## organosilica glass (SiCOH) with Si:CH3 = 3:1 (model composition Si30C10O55H30), one NH3 molecule, one amorphous cell, at the diffusion path's bottleneck, nearest atom 1.92 Å from its center in the gas-free matrix, minimum penetrant–matrix distance N–H 2.20 Å
transition-state theory on r2SCAN+rVV10 results
remark: not checked against measurements; the glass is a bond-switching model; may hold only below about 10^5 Pa; uncertain by an order of magnitude or more; a real film may be far more permeable
log10 of the permeability in mol/(m s Pa) (that cell's, dilute gas, 25 °C): -14.2

## borophosphosilicate glass with three B and two P to 14 Si (modelled as Si28B6P4O75), one H2O molecule, at one cell's bottleneck, in a ring of 6 Si, 1 B, 1 P and 8 O atoms, centred 2.13 Å from the nearest atom of the undisturbed glass, closest contact H to O 1.77 Å
transition-state theory on r2SCAN+rVV10 results
remark: not checked against measurements; the glass is a bond-switching model; may hold only below about 10^2 Pa; a lower path may be missing; uncertain by an order of magnitude or more; a real film may be far more permeable
log10 of the permeability in mol/(m s Pa) (that cell's, dilute gas, 25 °C): -16.8

## densified vitreous SiO2, one CH4 molecule, passing through a ring of 10 Si and 10 O at one periodic cell's bottleneck, centred 2.04 Å from the nearest atom of the undisturbed structure, closest contact 2.18 Å between H of the gas and O of the glass
transition-state theory on r2SCAN+rVV10 results
remark: not checked against measurements; the glass is a bond-switching model; uncertain by an order of magnitude or more; a real film may be far more permeable
log10 of the permeability in mol/(m s Pa) (that cell's, dilute gas, 25 °C): -51.7
log10 of the permeability in mol/(m s Pa) (that cell's, dilute gas, 200 °C): -38.3
log10 of the permeability in mol/(m s Pa) (that cell's, dilute gas, 400 °C): -31.4
log10 of the permeability in mol/(m s Pa) (that cell's, dilute gas, 900 °C): -24.4

## hydrogenated amorphous silicon carbonitride (SiCN:H) with 21% H (modelled as Si46N32C26H28), one H2 molecule, at one cell's bottleneck, in a ring of 11 Si, 5 C and 6 N atoms, centred 1.87 Å from the nearest atom of the undisturbed glass, closest contact H to H 1.88 Å
transition-state theory on r2SCAN+rVV10 results
remark: not checked against measurements; the glass is a bond-switching model; for the intact gas, which may also react with the glass; uncertain by an order of magnitude or more; a real film may be far more permeable
log10 of the permeability in mol/(m s Pa) (that cell's, dilute gas, 25 °C): -18.3
log10 of the permeability in mol/(m s Pa) (that cell's, dilute gas, 200 °C): -16.3
log10 of the permeability in mol/(m s Pa) (that cell's, dilute gas, 400 °C): -15.3

## silicon oxycarbide (amorphous, 9 at% C, 0 at% H, model formula Si42C10O64), one HCl molecule, passing through a ring of 9 Si and 9 O at one periodic cell's bottleneck, centred 2.43 Å from the nearest atom of the undisturbed structure, closest contact 2.16 Å between H of the gas and O of the glass
transition-state theory on r2SCAN+rVV10 results
remark: not checked against measurements; the glass is a bond-switching model; for the intact gas, which may also react with the glass; the top is approximate, as no saddle converged; uncertain by an order of magnitude or more; a real film may be far more permeable
log10 of the permeability in mol/(m s Pa) (that cell's, dilute gas, 200 °C): -22.2
log10 of the permeability in mol/(m s Pa) (that cell's, dilute gas, 400 °C): -20.1
log10 of the permeability in mol/(m s Pa) (that cell's, dilute gas, 900 °C): -17.8

## amorphous silicon nitride with 20 at.% incorporated H (SiN:H, simulated as Si44N62H26), one N2 molecule, permeation bottleneck of one glass cell, within a ring comprising 8 silicon and 8 nitrogen atoms, nearest atom of the undisturbed matrix 1.37 Å from the centre, shortest contact 2.02 Å, N to H
transition-state theory on r2SCAN+rVV10 results
remark: not checked against measurements; the glass is a bond-switching model; for the intact gas, which may also react with the glass; uncertain by an order of magnitude or more; a real film may be far more permeable
log10 of the permeability in mol/(m s Pa) (that cell's, dilute gas, 25 °C): -52.4
log10 of the permeability in mol/(m s Pa) (that cell's, dilute gas, 200 °C): -38.8
log10 of the permeability in mol/(m s Pa) (that cell's, dilute gas, 400 °C): -31.9

## hydrogenated amorphous silicon carbonitride (SiCN:H) with 39% H (modelled as Si36N22C28H54), one Ar atom
transition-state theory on r2SCAN+rVV10 results
remark: not checked against measurements; the glass is a bond-switching model; uncertain by an order of magnitude or more; a real film may be far more permeable; in some cells the top is approximate, as no saddle converged
log10 of the permeability in mol/(m s Pa) (dilute gas, 25 °C, median over 5 cells): -24.5
log10 of the permeability in mol/(m s Pa) (dilute gas, 200 °C, median over 5 cells): -20.6
log10 of the permeability in mol/(m s Pa) (dilute gas, 400 °C, median over 5 cells): -18.7

## organosilicate glass (SiCOH) with two methyl groups to three Si (modelled as Si27C18O45H54), one HF molecule, at one cell's bottleneck, centred 1.49 Å from the nearest atom of the undisturbed glass, closest contact H to O 1.56 Å
transition-state theory on r2SCAN+rVV10 results
remark: not checked against measurements; the glass is a bond-switching model; what the saddle joins is unconfirmed; a lower path may be missing; the top is approximate, as no saddle converged; uncertain by an order of magnitude or more; a real film may be far more permeable
log10 of the permeability in mol/(m s Pa) (that cell's, dilute gas, 200 °C): -14.6
log10 of the permeability in mol/(m s Pa) (that cell's, dilute gas, 400 °C): -14.7

## amorphous SiOCN with 11% H (modelled as Si40O40N18C10H14), one N2 molecule, at one cell's bottleneck, in a ring of 9 Si, 2 C, 4 N and 3 O atoms, centred 1.93 Å from the nearest atom of the undisturbed glass, closest contact N to H 2.42 Å
transition-state theory on r2SCAN+rVV10 results
remark: not checked against measurements; the glass is a bond-switching model; for the intact gas, which may also react with the glass; uncertain by an order of magnitude or more; a real film may be far more permeable
log10 of the permeability in mol/(m s Pa) (that cell's, dilute gas, 25 °C): -34.2
log10 of the permeability in mol/(m s Pa) (that cell's, dilute gas, 200 °C): -27.2
log10 of the permeability in mol/(m s Pa) (that cell's, dilute gas, 400 °C): -23.6

## fluorosilicate glass (SiOF) with 7% F (modelled as Si36F8O68), one Ne atom
transition-state theory on r2SCAN on r2SCAN+rVV10 geometries results
remark: not checked against measurements; the glass is a bond-switching model; uncertain by an order of magnitude or more; a real film may be far more permeable; in some cells the top is approximate, as no saddle converged
log10 of the permeability in mol/(m s Pa) (dilute gas, 25 °C, median over 5 cells): -18.4
log10 of the permeability in mol/(m s Pa) (dilute gas, 200 °C, median over 5 cells): -16.6
log10 of the permeability in mol/(m s Pa) (dilute gas, 400 °C, median over 5 cells): -15.7
log10 of the permeability in mol/(m s Pa) (dilute gas, 900 °C, median over 5 cells): -14.7

## amorphous phase of Si4O5N2, one Cl2 molecule, at one supercell's bottleneck, ringed by 8 Si, 2 N and 6 O atoms and centred 1.82 Å from the nearest atom of the empty host, with a closest Cl–O contact of 2.64 Å
transition-state theory on r2SCAN+rVV10 results
remark: not checked against measurements; a learned potential made the glass; for the intact gas, which may also react with the glass; uncertain by an order of magnitude or more; a real film may be far more permeable
log10 of the permeability in mol/(m s Pa) (that cell's, dilute gas, 25 °C): -49.3
log10 of the permeability in mol/(m s Pa) (that cell's, dilute gas, 200 °C): -37.1
log10 of the permeability in mol/(m s Pa) (that cell's, dilute gas, 400 °C): -30.9
log10 of the permeability in mol/(m s Pa) (that cell's, dilute gas, 900 °C): -24.4

## hydrogenated amorphous carbon (a-C:H, 36 at.% H, C96H54 cell), one Kr atom
transition-state theory on PBE0-D3(BJ) on r2SCAN+rVV10 geometries results
remark: not checked against measurements; the glass is a bond-switching model; uncertain by an order of magnitude or more; a real film may be far more permeable
log10 of the permeability in mol/(m s Pa) (dilute gas, 25 °C, median over 5 cells): -60.0
log10 of the permeability in mol/(m s Pa) (dilute gas, 200 °C, median over 5 cells): -43.1
log10 of the permeability in mol/(m s Pa) (dilute gas, 400 °C, median over 5 cells): -34.5

## PSG with a 1:8 P:Si atomic ratio (modeled as Si32P4O74), one NH3 molecule, limiting constriction of one cell, 11 Si/1 P/12 O ring, centered 1.79 Å from the closest atom of the pristine network, d_min(N–Si) = 1.94 Å
transition-state theory on r2SCAN+rVV10 results
remark: not checked against measurements; the glass is a bond-switching model; uncertain by an order of magnitude or more; a real film may be far more permeable
log10 of the permeability in mol/(m s Pa) (that cell's, dilute gas, 200 °C): -18.4
log10 of the permeability in mol/(m s Pa) (that cell's, dilute gas, 400 °C): -17.7
log10 of the permeability in mol/(m s Pa) (that cell's, dilute gas, 900 °C): -16.9

## amorphous SiBCN with 8% H (modelled as Si28B24N54C8H10), one Ar atom
transition-state theory on r2SCAN on r2SCAN+rVV10 geometries results
remark: not checked against measurements; the glass is a bond-switching model; may hold only below about 10^5 Pa; uncertain by an order of magnitude or more; a real film may be far more permeable
log10 of the permeability in mol/(m s Pa) (dilute gas, 25 °C, median over 5 cells): -44.3

## amorphous phase of Ta2O5, one He atom, passing through a ring of 5 Ta and 5 O at one periodic cell's bottleneck, centred 1.84 Å from the nearest atom of the undisturbed structure, closest contact 2.37 Å between He of the gas and O of the glass
transition-state theory on r2SCAN+rVV10 results
remark: not checked against measurements; a learned potential made the glass; uncertain by an order of magnitude or more; a real film may be far more permeable
log10 of the permeability in mol/(m s Pa) (that cell's, dilute gas, 25 °C): -18.9
log10 of the permeability in mol/(m s Pa) (that cell's, dilute gas, 200 °C): -16.8
log10 of the permeability in mol/(m s Pa) (that cell's, dilute gas, 400 °C): -15.7

## amorphous phase of TiO2, one Ar atom
transition-state theory on r2SCAN on r2SCAN+rVV10 geometries results
remark: not checked against measurements; a learned potential made the glass; uncertain by an order of magnitude or more; a real film may be far more permeable; in some cells the gas only turns or shifts at the saddle, or the barrier is only a lower bound for its path, or a lower path may be missing, or what the saddle joins is unconfirmed, or the top is approximate, as no saddle converged
log10 of the permeability in mol/(m s Pa) (dilute gas, 25 °C, median over 5 cells): -87.9
log10 of the permeability in mol/(m s Pa) (dilute gas, 200 °C, median over 5 cells): -60.6
log10 of the permeability in mol/(m s Pa) (dilute gas, 400 °C, median over 5 cells): -46.8

## amorphous SiOₓ with x = 1.75 (modelled as Si40O70), one Ar atom
transition-state theory on rev-vdW-DF2 on r2SCAN+rVV10 geometries results
remark: not checked against measurements; the glass is a bond-switching model; uncertain by an order of magnitude or more; a real film may be far more permeable
log10 of the permeability in mol/(m s Pa) (dilute gas, 200 °C, median over 5 cells): -27.0
log10 of the permeability in mol/(m s Pa) (dilute gas, 400 °C, median over 5 cells): -23.1
log10 of the permeability in mol/(m s Pa) (dilute gas, 900 °C, median over 5 cells): -19.2

## a-SiO2 with OH:Si = 1:6 (Si36O75H6 cell), one Ne atom
transition-state theory on r2SCAN+rVV10 results
remark: not checked against measurements; the glass is a bond-switching model; uncertain by an order of magnitude or more; a real film may be far more permeable; in some cells the top is approximate, as no saddle converged
log10 of the permeability in mol/(m s Pa) (dilute gas, 25 °C, median over 5 cells): -19.0
log10 of the permeability in mol/(m s Pa) (dilute gas, 200 °C, median over 5 cells): -17.1
log10 of the permeability in mol/(m s Pa) (dilute gas, 400 °C, median over 5 cells): -16.1

## amorphous Si3N4, one Ar atom, at one cell's bottleneck, in a ring of 6 Si and 6 N atoms, centred 1.3 Å from the nearest atom of the undisturbed glass, closest contact Ar to Si 2.24 Å
transition-state theory on r2SCAN+rVV10 results
remark: not checked against measurements; a learned potential made the glass; bonds of the glass change; a lower path may be missing; uncertain by an order of magnitude or more; a real film may be far more permeable
log10 of the permeability in mol/(m s Pa) (that cell's, dilute gas, 25 °C): -155.2
log10 of the permeability in mol/(m s Pa) (that cell's, dilute gas, 200 °C): -103.1
log10 of the permeability in mol/(m s Pa) (that cell's, dilute gas, 400 °C): -76.7
log10 of the permeability in mol/(m s Pa) (that cell's, dilute gas, 900 °C): -50.1

## carbon-bridged OSG (SiCOH) with bridging CH2:O = 1:3 (model Si32C16O48H32), one CO2 molecule, at the bottleneck of one cell, ring of 9 Si, 1 C and 8 O atoms, centered 2.24 Å from the nearest atom of the unperturbed glass, shortest contact O–H 2.08 Å
transition-state theory on r2SCAN+rVV10 results
remark: not checked against measurements; the glass is a bond-switching model; may hold only below about 10^4 Pa; a lower path may be missing; uncertain by an order of magnitude or more; a real film may be far more permeable
log10 of the permeability in mol/(m s Pa) (that cell's, dilute gas, 25 °C): -30.6